Calculated properties

[r2SCAN ΔSCF on r2SCAN+rVV10 geometries] bare β-Si3N4 (0001) surface, surface Si atom (bonded to 3 N, and to O of the adsorbate; 0.3 Å below the adsorbate-free surface's top heavy atom; Si-N 1.69 to 1.78 Å, Si-adsorbate O 1.68 Å) beside intact adsorbed Mo(CO)6, coverage 0.67 per nm² (remark: its lab check passed, but had no case like this; the surface is metastable, as it has a lower form; at best metastable, as a reacted form is lower): core-level Si 2p3/2 binding energy (from the vacuum level of the adsorbate-free surface, calibrated to one measured line) = 107.92 eV, core-level Si 2p3/2 binding-energy shift (relative to the substrate's own line) = 1.11 eV, initial-state part of the Si 2p3/2 shift (relative to the substrate's own line) = 1.12 eV, final-state (screening) part of the Si 2p3/2 shift (relative to the substrate's own line) = -0.01 eV
[HSE06 ΔSCF on r2SCAN+rVV10 geometries] amorphous SiO2 with 4.1 F per nm², surface Si atom (bonded to 4 O, and to C of the adsorbate; 2.9 Å below the adsorbate-free surface's top heavy atom) beside intact adsorbed 1,3-dimethylimidazol-2-ylidene, coverage 0.69 per nm² (remark: its lab check passed, but had no case like this; one small patch, and a learned potential made the glass; the surface is metastable, as it has a lower form): core-level Si 2p3/2 binding energy (from the vacuum level of the adsorbate-free surface, calibrated to one measured line) = 109.00 eV, core-level Si 2p3/2 binding-energy shift (relative to the substrate's own line) = -0.57 eV
[HSE06 ΔSCF on r2SCAN+rVV10 geometries] bare Si(100), with buckled dimers (p(2×2)), surface Si atom (bonded to 3 Si, and to N of the adsorbate; 0.3 Å below the adsorbate-free surface's top heavy atom) beside reacted Ta(NtBu)(NEt2)3 (split into C12H29N3Ta (on Si) and C4H10N (on Si)), coverage 0.42 per nm² (remark: its lab check passed, but had no case like this; other products may be lower): core-level Si 2p3/2 binding energy (from the vacuum level of the adsorbate-free surface, calibrated to one measured line) = 105.07 eV, core-level Si 2p3/2 binding-energy shift (relative to the substrate's own line) = 0.78 eV
[r2SCAN ΔSCF on r2SCAN+rVV10 geometries] amorphous HfO2 with 6.7 OH per nm², Si atom (bonded to 3 H and Cl, and to O of the surface) of intact adsorbed SiH3Cl, coverage 0.84 per nm² (remark: its lab check passed, but had no case like this; one small patch, and a learned potential made the glass; at best metastable, as a reacted form is lower): core-level Si 2p3/2 binding energy (from the vacuum level of the adsorbate-free surface, calibrated to one measured line) = 105.70 eV
[PBEsol ΔSCF on r2SCAN+rVV10 geometries] clean NiSi(010) (Pnma setting, b the shortest axis), surface Si atom (bonded to 4 Ni and Si, and to O of the adsorbate; level with the adsorbate-free surface's top heavy atom) beside intact adsorbed Si(OEt)4, coverage 0.44 per nm² (remark: its lab check passed, but had no case like this; the thin slab distorts; the surface is metastable, as it has a lower form): core-level Si 2p3/2 binding energy (from the Fermi level, calibrated to one measured line) = 100.25 eV, core-level Si 2p3/2 binding-energy shift (relative to the substrate's own line) = 0.48 eV
[PBEsol ΔSCF on r2SCAN+rVV10 geometries] bare C54-TiSi2(001), surface Si atom (bonded to 2 Si and 3 Ti, and to S of the adsorbate; 0.1 Å below the adsorbate-free surface's top heavy atom) beside reacted SF4 (split into S (on Si and Ti), 3 × F (on Ti) and F (on Si and Ti)), coverage 0.64 per nm² (remark: its lab check passed, but had no case like this; the thin slab distorts; the surface is metastable, as it has a lower form; other products may be lower): core-level Si 2p3/2 binding energy (from the Fermi level, calibrated to one measured line) = 99.79 eV, core-level Si 2p3/2 binding-energy shift (relative to the substrate's own line) = 0.64 eV